First-principles data

Mg2Zr6Pt in P-62m
functional: r2SCAN
D_calc: 6.64 g/cc
ΔE vs. competing phases: 88 meV atom⁻¹
cohesion energy: 5.01 eV/atom
total density of states (TDOS) at E_F: 1.21 per eV per atom

V3O3F2 in C2/c
functional: r2SCAN+U
D_calc: 4.47 g/cc

PbCu2O2 in C2/c
functional: r2SCAN
G-modulus: 20 GPa
tensile modulus: 53 GPa

Nb4CoSi in P4/mcc
functional: r2SCAN
formation enthalpy: -0.35 eV/atom